At the r²SCAN level, Lu₃NiGa₅ in P-62m (remark: metallic, and in good metals electrons carry most of the heat) shows a κ_e (Wiedemann–Franz, 300 K) of 26 W m⁻¹ K⁻¹, a ratio of bulk modulus to shear modulus of 1.37, a longitudinal elastic wave velocity (v_l) of 4.51 km/s, a transverse elastic wave velocity v_t of 2.75 km/s, an average elastic wave velocity v_m of 3.04 km/s, a Debye temperature of 345 K and a minimal lattice thermal conductivity (k_min) of 0.81 W m⁻¹ K⁻¹.
At the r²SCAN level, Pd5AgAu6 in Cmmm shows a mean atoms-in-molecules (AIM) charge on Pd of 0.06 e, a mean atoms-in-molecules (AIM) charge on Ag of 0.27 e and a mean atoms-in-molecules (AIM) charge on Au of -0.09 e.